a single Zr adatom on Al(100); r2SCAN+rVV10; shortest adatom–Al bond length at the global-minimum site 2.71 Å; vertical adatom height in the most favourable adsorption site, referenced to the clean surface's outermost atom 1.63 Å; abs(μ_spin) on the adatom (Hirshfeld, lowest site) 0.00 Bohr magnetons